Calculated properties

AsCa3Cl3 in No. 221; r²SCAN+rVV10; formation enthalpy: -2.36 eV per atom
ThCr2Si2-type Co2P2Pr; r²SCAN; formation enthalpy: -0.98 eV per atom
Ag2Ba2O3 in No. 12; r²SCAN; formation enthalpy: -1.66 eV per atom
BaNi4Pr3 in No. 13, non-spin-polarized; r²SCAN; formation enthalpy: -0.12 eV per atom
Cs2S2Zn in No. 72; r²SCAN+rVV10; formation enthalpy: -1.29 eV per atom
calcium monosulfide (CaS) in No. 216; r²SCAN; formation enthalpy: -2.14 eV per atom [measured: CaS (cubic, Fm-3m): formation enthalpy = -482 kJ/mol]
Ga4Th3 in No. 71; GGA-PBE; formation enthalpy: -0.57 eV per atom
anhydrous lithium hydroxide (LiOH) in No. 129; r²SCAN; formation enthalpy: -1.64 eV per atom [measured: formation enthalpy = -484.93 kJ/mol, or -1.6753 eV/atom (298.15 K)]